Calculations on RbAlPH (11-20) in P6_3mc, No. 186 (film 4.0 angstroms in thickness) with WC (remark: doubtful: it includes the strain energy of another functional's geometry) yield a surface energy σ of 0.5 J/m².
With PET-OMAD-S (machine-learned potential), we obtain for neutral V_Pd in PdCuIn4 in I422, No. 97 (24-atom supercell, elemental reference states) a defect formation energy of 1.6 eV.
Calculations on the (11-20) surface of KCuSe in P63/mmc (6.2 Å film) with DFT-r2SCAN yield an E_vac − E_CBM of 2.3 eV.
With DFT-HSE06, we obtain for neutral V_Al (next to 9 Al, 2 Ca and 1 Rh) in CaRhAl11 in P-1, No. 2 (26-atom supercell, elemental reference states) (remark: doubtful: it includes the strain energy of another functional's geometry) a defect formation energy of 0.5 eV.
With DFT-r2SCAN, we obtain for Cl_B in TaAlB in C2/c, No. 15 (1/10 substitution) an average DOS within approximately ±0.4 eV of the Fermi level of 0.296 states/eV per atom.
Calculations on a neutral Al-on-Ga antisite (5-fold site) in Ba2AuGa3Al4 in P-4m2 (30-atom cell, from the pure elements) with BEEF-vdW (remark: doubtful: it includes the strain energy of another functional's geometry) yield a defect formation energy of 0.4 eV.
Calculations on NaCl-type uranium monobismuthide with PET-OMat-S (machine-learned potential) yield a G_VRH of 19.46 GPa, a modulus of elasticity (Hill average) of 51.99 GPa, a stiffness matrix element C11 of 152.6 GPa, a stiffness matrix element C12 of 2.89 GPa, a stiffness matrix element C44 of 4.06 GPa and a polycrystalline Poisson's ratio ν (Hill average) of 0.336.
With HSE03, we obtain for vanadium sesquioxide in R-3, No. 148 a magnetic moment per atom of 0.8 μB per atom.
With DFT-PBEsol, we obtain for vacancy-ordered double perovskite Cs2SnBr6 in Fm-3m an ω_max(Γ) of the simulation cell of 205.9 1/cm.
Calculations on GaAlSb2 (100) in Pmn2_1, No. 31 (film 13.0 angstroms in thickness) with MS1 yield an E_vac − E_CBM of 3.9 eV.
With TM, we obtain for B2PSb (11-20) in R3m, No. 160 (film 6.9 angstroms in thickness) (remark: doubtful: it includes the strain energy of another functional's geometry) a surface energy σ of 1.2 J/m².
With BEEF-vdW, we obtain for a neutral Bi vacancy in USbBi in P4/nmm (24-atom cell) an average DOS within approximately ±0.4 eV of the Fermi level of 1.900 states/eV per atom, a total spin magnetic moment of the cell of 0.005 μ_B and a max. atomic spin moment ms of 2.247 μ_B.
With revPBE0, we obtain for Cr_Lu in fergusonite lutetium tantalate in C2/c, No. 15 (1/4 substitution) a theoretical largest energy gap near the Fermi level of 5.097 eV, a theoretical HOMO-LUMO energy gap ΔEHL of 5.097 eV, a total spin magnetic moment of the cell of 3 μ_B and a max. atomic spin moment ms of 2.614 μ_B.
With DFT (LDA), we obtain for Zr2Pt3Se10 in C2/m, No. 12 (remark: doubtful) an electron effective mass m* of 0.55 m_0.
Calculations on a two-dimensional structure of In2Ga4Te5Se in Cm, No. 8 (2 monolayers) with rVV10 (remark: doubtful) yield an ionisation energy of 5.1 eV.
Calculations on neutral v_V in VCuZn6 in P4/mmm, No. 123 (32 atoms per supercell) with BEEF-vdW yield an average DOS within approximately ±0.4 eV of the Fermi level of 0.384 states/eV per atom, a spin polarisation near the Fermi level of 9.08 %, a total spin magnetic moment of the cell of 1.452 μ_B and a max. atomic spin moment ms of 0.785 μ_B.